Calculated properties

Ca2Ga5Ir3 (No. 72), 193Ir Mössbauer resonance / DFT-r2SCAN / ⟨δ⟩ relative to Ir metal: -0.09 mm/s
ZrIrSn (P-62m), 193Ir Mössbauer spectrum / DFT-r2SCAN / ⟨δ⟩ relative to Ir metal: 0.62 mm/s
CuIrS2 (No. 1), 193Ir Mössbauer resonance / DFT-r2SCAN / ⟨δ⟩ relative to Ir metal: -0.71 mm/s
FeGa5Ir6 (No. 71), 193Ir Mössbauer resonance / DFT-r2SCAN / ⟨δ⟩ relative to Ir metal: -1.14 mm/s
CaIr8Y3 (No. 160), 193Ir Mössbauer resonance / DFT-r2SCAN / ⟨δ⟩ relative to Ir metal: 1.11 mm/s
Ca2Ge4Ir3Rh (No. 115), 193Ir Mössbauer resonance / DFT-r2SCAN / ⟨δ⟩ relative to Ir metal: 0.51 mm/s
Ga4Ir2LaY (No. 38), 193Ir Mössbauer resonance / DFT-r2SCAN / ⟨δ⟩ relative to Ir metal: 0.67 mm/s
Ir6PtRh (No. 123), 193Ir Mössbauer resonance / DFT-r2SCAN / ⟨δ⟩ relative to Ir metal: -0.01 mm/s